Calculated properties

Compound; Space group; System; Method; Remark; Gallium-69 contact hyperfine constant [MHz]; b(⁶⁹Ga) (axial hf term, A∥ = a + 2b) [MHz]
hexagonal gallium nitride; -; complex of a manganese atom occupying a gallium lattice site and a zinc atom occupying a gallium lattice site, charge 0, spin 3/2, about Cs symmetry, nucleus: Ga with 4 N at 1.94 to 1.95 Å, 3.22 Å from the atom with the most spin, mean of 2 alike; DD-PBE0 on HSE06 geometries; the isotropic part lacks core polarization; 19.5; 1.65
beta-gallium oxide; -; complex of an iron atom occupying a gallium lattice site and a germanium atom occupying a gallium lattice site, charge +1, spin 5/2, on the Ga site with 4 O at a mean 1.84 Å and the Ga site with 6 O at a mean 2.00 Å, about C1 symmetry, nucleus: Ga with 4 O at 1.83 to 1.86 Å, 3.28 Å from the atom with the most spin; r²SCAN on HSE06 geometries; "the isotropic part lacks core polarization; in a test radical the isotropic part was over 25% off the all-electron value"; 6.52; 0.85
zinc-blende GaAs; F-43m; O on As's site next to Si on Ga's site, charge +1, spin 1/2, about C1 symmetry, nucleus: Ga with 3 As at 2.40 to 2.42 Å, 4.14 Å from the atom with the most spin; r²SCAN on HSE06 geometries; "this charge is never the stable one; the isotropic part lacks core polarization; in a test radical the isotropic part was over 25% off the all-electron value"; 55.6; 16.7